Simulation summary

1. Ra₂SrNpO₆ (P2₁/c): r2SCAN+U neptunium 6d occupation number per atom 1.8, normalized first moment of the occupied Np 6d projected density of states about the VBM -2.67 eV, neptunium 5f occupation number per atom 3.6, normalized first moment of the occupied Np 5f projected density of states about the VBM -1.08 eV, oxygen 2p occupation number per atom 4.9, normalized first moment of the occupied O 2p projected density of states about the VBM -1.55 eV
2. Y₄PtAsTe₂ (P2/m): r2SCAN+rVV10 bulk modulus B 70 GPa
3. C₃H₄BrN₃O₃Pb (Pna2₁): r2SCAN+rVV10 elastic stiffness C44 7.9 GPa, elastic stiffness C55 21.3 GPa, elastic stiffness C66 14.1 GPa
4. Rb₃NpO₄(OH)₂·3H₂O (C2/c): DFT-r2SCAN bulk modulus divided by modulus of rigidity 2.47, speed of longitudinal sound waves 3.25 km/s, shear wave velocity 1.66 km/s, average elastic wave velocity vm 1.86 km/s, Debye temperature θD 239 K, minimal lattice thermal conductivity (k_min) 0.68 W/m-K